Simulation summary

* Al2AsPO8 (P222), -2.4% biaxial strain in the (100) plane, other dimensions held: PBE+D3(BJ) hole effective mass (harmonic mean over directions) 4.445 m_0, total energy per atom referenced to zero strain 6.939 meV per atom, mean in-plane normal stress in the tension-positive convention -2.907 GPa